| crystal | space group | system | theory | result |
|---|---|---|---|---|
| Pb2TiSnO6 | Pmm2 | +1% biaxial strain in the (001) plane | SevenNet-0 (machine-learned potential) | E$_{strained}$ − E$_{unstrained}$ 1.525 meV per atom; average in-plane stress (tensile positive) 1.839 GPa |
| ordered PtNiGe$_{0.5}$Si$_{1.5}$ | Pm, no. 6 | +1% uniaxial strain along [010] | PET-OMat-S (machine-learned potential) | E$_{strained}$ − E$_{unstrained}$ 0.251 meV per atom; uniaxial stress (tension positive) 0.693 GPa |
| ZB InP | - | -1% biaxial strain in the (001) plane | DFT-PBEsol | E$_{strained}$ − E$_{unstrained}$ 1.673 meV per atom; average in-plane stress (tensile positive) -0.926 GPa |
| h-BN | - | +1.5% biaxial strain in the (0001) plane, other dimensions held | GFN1-xTB (tight binding) | E$_{strained}$ − E$_{unstrained}$ 13.35 meV per atom; average in-plane stress (tensile positive) 14.96 GPa |